the aqueous conversion of [Fe(CH3N5)2(OH)2(H2O)2]⁺ (distorted octahedral, sextet, ligand bound by 2 ring N, protonated at ring N ×2) to [Fe(CH3N5)2(OH)2(H2O)]⁺ (trigonal bipyramidal, sextet, ligand bound by 2 ring N, protonated at ring N ×2), balanced by liquid water; ligand, in any protonation state: 5-aminotetrazolate by LC-ωPBE-D3(BJ)/SMD//B3LYP-D4 with no outer waters (remark: not checked against measurements) => standard Gibbs energy change at 25 °C 3.7 kJ/mol
the aqueous conversion of [Ce(C2O4)(H2O)6]⁺ (dodecahedral, doublet, ligand bound by 2 carboxyl O) to [Ce(C2O4)(H2O)7]⁺ (capped square antiprismatic, doublet, ligand bound by 2 carboxyl O), balanced by liquid water; ligand, in any protonation state: oxalate by r2SCAN-D4/SMD//B3LYP-D4 with no outer waters (remark: not checked against measurements; Ce's f orbital was held fixed, which can move it by several kJ/mol) => standard Gibbs energy change at 25 °C -3.6 kJ/mol